DFT results

model native oxide of Mo: a-MoO₃, 4.1 OH nm⁻², reaction [C5H5N]* + Ru(tmm)(CO)3 → [C5H5N]Ru(tmm)(CO)2* + CO (Ru(tmm)(CO)3 = tricarbonyl(trimethylenemethane)ruthenium) at a full inhibitor layer of pyridine (bound by pyridine → C5H4N* + H*; 2.0 per nm²), less one molecule per cell,, surface cell area 1.46 nm² by HSE06-D3(BJ)//r2SCAN+rVV10 (remark: not checked against measurements; a structure isn't fully relaxed; one patch of a glass that a learned potential made) -> reaction energy including product desorption, relative to the separated reactants 1.57 eV
chlorinated monoclinic HfO2(-111), with 2.3 terminal Cl and 6.9 bridging Cl per nm², reaction Mo(PhEt)2 → Mo(PhEt)* + PhEt (Mo(PhEt)2 = bis(ethylbenzene)molybdenum), 1.31 nm² cell by rev-vdW-DF2//r2SCAN+rVV10 (remark: not checked against measurements; includes the strain of a crowded layer) -> adsorbed-product state energy with respect to the isolated reactants 0.55 eV, reaction energy including product desorption, relative to the separated reactants 1.14 eV, by-product desorption energy 0.59 eV
a-Si₂N₂O (NH₂: 1.7 nm⁻², OH: 3.4 nm⁻², NH: 3.4 nm⁻²), reaction Mo(PhEt)2 → Mo(PhEt)* + PhEt (Mo(PhEt)2 = bis(ethylbenzene)molybdenum), surface cell area 1.18 nm² by optB88-vdW//r2SCAN+rVV10 (remark: not checked against measurements; a structure isn't fully relaxed; its edge-sharing tetrahedra may be unusually reactive; one patch of a glass that a learned potential made; the slab has a lower form) -> reaction energy including product desorption, relative to the separated reactants 1.35 eV
Si(100)-(2×1), with one NH2 and one H on each dimer, and every NH2 on the same side of the row, reaction N-H* + MoOCl4 → N-MoOCl3* + HCl, 1.18 nm² cell by HSE06-D3(BJ)//r2SCAN+rVV10 (remark: not checked against measurements; the adsorbed by-product has given its proton to another atom) -> adsorbed-product state energy with respect to the isolated reactants -1.86 eV, by-product desorption energy 1.33 eV
pristine (100) surface of TiN, reaction Ru(tmm)(CO)3 → Ru(tmm)(CO)2* + CO* (Ru(tmm)(CO)3 = tricarbonyl(trimethylenemethane)ruthenium) at a full inhibitor layer of 1,3-dimethylimidazol-2-ylidene (bound by IMe → C5H7N2* + ½ H2; 3.4 per nm²), surface cell area 1.78 nm² by rev-vdW-DF2//r2SCAN+rVV10 (remark: not checked against measurements; a product has no bond to the surface, and might desorb; its electronic state is in doubt) -> adsorbed-product state energy with respect to the isolated reactants 0.03 eV
(101) surface of α-cristobalite SiO₂ with 4.9 Si–H bonds per nm², reaction Ru(PhEt)(Et-chd) → Ru(PhEt)* + Et-chd (with further changes of bonds; Ru(PhEt)(Et-chd) = (1-ethyl-1,4-cyclohexadiene)(ethylbenzene)ruthenium), surface cell area 1.63 nm² by r2SCAN+rVV10 (remark: not checked against measurements; other bonds change too) -> reaction energy including product desorption, relative to the separated reactants 1.05 eV
bare W(110), reaction WOCl4 → WOCl3* + Cl* at a full inhibitor layer of butanethiol (bound by BuSH → C4H9S* + ½ H2; 6.1 per nm²), less one molecule per cell,, 1.48 nm² cell by optB88-vdW//r2SCAN+rVV10 (remark: not checked against measurements; the inhibitors move aside, over an unknown barrier; the reference layer relaxed to a lower form) -> adsorbed-product state energy with respect to the isolated reactants -1.76 eV
amorphous WO₃ with 4.1 OH/nm² (model of the native oxide on W), reaction O-H* + Ru(chd)(CO)3 → O-Ru(CO)3(chd·H)* (Ru(chd)(CO)3 = tricarbonyl(1,3-cyclohexadiene)ruthenium), surface cell area 1.46 nm² by HSE06-D3(BJ)//r2SCAN+rVV10 (remark: not checked against measurements; one patch of a glass that a learned potential made) -> adsorbed-product state energy with respect to the isolated reactants -0.98 eV
(0001) surface of wurtzite CoO bearing 5.7 bridging OH groups per square nanometre, representing cobalt native oxide, reaction Ru(tmm)(CO)3 → C7H5O3Ru* + H* (by C-H scission, and then H2O leaves to the gas; Ru(tmm)(CO)3 = tricarbonyl(trimethylenemethane)ruthenium) at a full inhibitor layer of butylphosphonic acid (bound by BuPO3H2 → PC4H10O3* + H*; 2.8 per nm²), surface cell area 1.40 nm² by optB88-vdW//r2SCAN+rVV10 (remark: not checked against measurements; this method nearly closes the oxide's gap) -> adsorbed-product state energy with respect to the isolated reactants 1.31 eV, reaction energy including product desorption, relative to the separated reactants 2.11 eV
clean Cu(111), reaction Ru(acac)2(CO)2 → Ru(acac)(CO)2* + acac* (Ru(acac)2(CO)2 = bis(acetylacetonato)dicarbonylruthenium), surface cell area 1.48 nm² by r2SCAN+rVV10 (remark: not checked against measurements) -> ΔE_rxn (separated reactants → adsorbed products, surface annealed) -2.13 eV
Ru(0001), with a quarter layer of O in hcp hollows (2×2), reaction HfCl4 → HfCl3* + Cl* at a full inhibitor layer of aniline (bound by aniline → C6H6N* + ½ H2; 4.0 per nm²), 1.76 nm² cell by optB88-vdW//r2SCAN+rVV10 (remark: not checked against measurements; includes a rearrangement of the surface; other bonds change too; the inhibitors move aside, over an unknown barrier) -> adsorbed-product state energy with respect to the isolated reactants -0.80 eV
bare Co(0001), reaction CoCp(CO)2 → C7H4CoO2* + H* (by C-H scission; CoCp(CO)2 = dicarbonyl(cyclopentadienyl)cobalt), 0.84 nm² cell by rev-vdW-DF2//r2SCAN+rVV10 (remark: not checked against measurements; other bonds change too) -> ΔE_rxn (separated reactants → adsorbed products, surface annealed) -1.93 eV